First-principles data

(112̄0) UCu₂As₂ surface (P3̄m1), 8.0 Å film; rVV10; DOS near EF (about ±0.2 eV) 0.725 states/eV per atom; electron spin polarization in an energy window around EF 95.34 %; highest spin moment of any atom 2.125 Bohr magnetons
(001) Pd₈Au₃ surface (C2/m), 9.7 Å film; DFT (PBEsol); DOS near EF (about ±0.2 eV) 1.636 states/eV per atom
Mg₄ScRh₅ (P4/mmm); rMS-RPBEl (remark: doubtful); DOS near EF (about ±0.2 eV) 0.512 states/eV per atom
CaNi₂Cu₄ (I4/mmm); HISS; DOS near EF (about ±0.2 eV) 0.283 states/eV per atom
Ru2Rh3Pt4 (C2/m), (100) surface, 10.9 Å film; HISS; DOS near EF (about ±0.2 eV) 0.764 states/eV per atom
(010) Ti₃InN surface (C2/m), 6.2 Å film; vdW-DF-cx; DOS near EF (about ±0.2 eV) 0.987 states/eV per atom
(311) PtGe₂ surface (Fm3̄m), 9.0 Å film; DFT (r2SCAN); DOS near EF (about ±0.2 eV) 0.374 states/eV per atom
NbMoS₂Se₂ (C2/m), ultrathin sheet, 1 layer; HSE06+D3(BJ); DOS near EF (about ±0.2 eV) 0.320 states/eV per atom
TaCu₅, (101)-cut slab, about 10 Å thick ({301} on the underlying tetragonal axes), with Pt for the outermost Cu; DFT (PBEsol); DOS near EF (about ±0.2 eV) 0.495 states/eV per atom
SrPt₂SnAs (P2₁/m); rMS-RPBEl; DOS near EF (about ±0.2 eV) 0.446 states/eV per atom
Heusler TiPd2Al (Fm-3m), (110) surface, 10.9 Å film; HISS; DOS near EF (about ±0.2 eV) 0.471 states/eV per atom
Sr2CuO2ClI (I4mm); HISS; DOS near EF (about ±0.2 eV) 0.091 states/eV per atom
CaLaPdAu, (110)-cut slab, about 10 Å thick; DFT (PBEsol); DOS near EF (about ±0.2 eV) 0.809 states/eV per atom
Ca5Ag (P4/mmm); DFT (PBEsol); DOS near EF (about ±0.2 eV) 1.051 states/eV per atom; Hill shear modulus 10.55 GPa; Young's modulus E in the Hill approximation 27.30 GPa; C11 43.21 GPa; C12 9.69 GPa; C13 16.68 GPa
HfNb5C4 (C2/m); DFT (PBEsol); DOS near EF (about ±0.2 eV) 0.408 states/eV per atom; Hill shear modulus 120.0 GPa; Young's modulus E in the Hill approximation 308.4 GPa; Poisson's ratio (Hill) 0.285; polycrystalline P-wave velocity 6.743 km s⁻¹; polycrystalline transverse sound velocity 3.698 km s⁻¹
(010) AuZn₅ surface (P2₁/m), 12.0 Å film; DFT (r2SCAN) (remark: doubtful); DOS near EF (about ±0.2 eV) 0.255 states/eV per atom
(110) MoIr surface (P4/mmm), 7.7 Å film; DFT-LDA; DOS near EF (about ±0.2 eV) 1.058 states/eV per atom
Co₃Al₄ (R3m); WC; DOS near EF (about ±0.2 eV) 0.776 states/eV per atom; electron spin polarization in an energy window around EF -33.41 %; highest spin moment of any atom 1.319 Bohr magnetons
ScRu₂Ga₂ (P4/mbm); mBEEF; DOS near EF (about ±0.2 eV) 0.341 states/eV per atom
(101̄0) Mo₃Co₃Al₂ surface (R32), 10.0 Å film; HSE12s; DOS near EF (about ±0.2 eV) 0.497 states/eV per atom
LaIrAl₃, (100)-cut slab, about 9 Å thick, with Ge for the outermost Al; rev-vdW-DF2 (remark: doubtful); DOS near EF (about ±0.2 eV) 0.653 states/eV per atom
(101̄0) Sc₂Pd₄ZnIn surface (R3̄m), 6.5 Å film; DFT (r2SCAN); DOS near EF (about ±0.2 eV) 0.505 states/eV per atom
AgCu₉ (C2/m); r²SCAN+D4; DOS near EF (about ±0.2 eV) 0.287 states/eV per atom
(001) Pd₂Ge₃ surface (Pnma), 9.5 Å film; optB88-vdW; DOS near EF (about ±0.2 eV) 0.345 states/eV per atom